Formula  Symmetry  Functional  Formation enthalpy [eV per atom]
IrPdAl4  C2/m, #12  r2SCAN  -0.7
Ga5P2As2Sb  I-4m2, #119  PBEsol  -0.3
V2Ag2C  R-3m, #166  optB86b-vdW  -0.2
Y2ZnPt3  R-3m  rVV10  -1.0